Simulation summary

Bi2Sc2Hf3S12 (space group R3) | r2SCAN+rVV10 | ΔH_f -1.49 eV atom⁻¹
K2LiP (space group P63/mmc) | r2SCAN+rVV10 | atomic volume 26.9 A^3/atom
Be1 P2 Si1 (space group No. 115) | PBE | ΔH_f -0.39 eV atom⁻¹
Rb2NiF4 (space group I4/mmm) | r2SCAN+rVV10 | crystallographic density D_x 4.54 g/cm^3 | decomposition energy (negative if stable) -11 meV atom⁻¹ | cohesive energy (E_coh) 4.20 eV atom⁻¹
12R-BaFeO3 (space group R-3m) | r²SCAN | ΔH_f -2.26 eV atom⁻¹
Ga1 Na1 Te2 (space group No. 122) | DD-r2SCANH with spin-orbit coupling | E_g^dir − E_g (DD-r2SCANH) 0.00 eV
Na3ScI2Br4 (space group C2/c) | HSE06 | theoretical smallest direct band-gap energy E_g,dir 3.99 eV
Be5 Ni1 (space group No. 216) | r²SCAN | atomic volume 8.1 A^3/atom